Calculated properties

[B3LYP-D4/C-PCM] intermediate in the aqueous cleavage of the Si-P bond of SiH2(OH)-PH2 (a cluster model of phosphorus-doped silicon) by HF2⁻, 3 further explicit waters, etchant at 1 mol/L, associative path; at this point: adduct: Si-P bond distance (bond to the leaving group) = 2.290 Å, new Si–F bond length = 1.763 Å, angle θ between the newly formed bond and the bond to the leaving group (LG) = 90 deg
[B3LYP-D4/C-PCM] the third transition state in the aqueous oxidation of the Si-P bond of SiH2(OH)-PH2 (a cluster model of phosphorus-doped silicon) by H2O2, 3 further explicit waters, etchant at 1 mol/L, multistep oxidation; at this point: P-O forms, Si-P breaks, O-O breaks and 2 H transfers: Si-P bond distance (bond to the leaving group) = 2.406 Å, magnitude of the unstable-mode frequency = 398 1/cm
[B3LYP-D4/C-PCM] the second transition state in the aqueous cleavage of the Si-P bond of SiH2(OH)-PH2 (a cluster model of phosphorus-doped silicon) by F⁻, 3 further explicit waters, etchant at 1 mol/L, associative path; at this point: Si-P breaks: Si-P bond distance (bond to the leaving group) = 3.207 Å, magnitude of the unstable-mode frequency = 63 1/cm
[B3LYP-D4/C-PCM] second transition state in the aqueous cleavage of the Si-P bond of SiH2(OH)-PH2 (a cluster model of phosphorus-doped silicon) by HF, 3 further explicit waters, etchant at 1 mol/L, associative path; at this point: Si-P breaks and H transfer: Si-P bond distance (bond to the leaving group) = 2.478 Å, magnitude of the unstable-mode frequency = 954 1/cm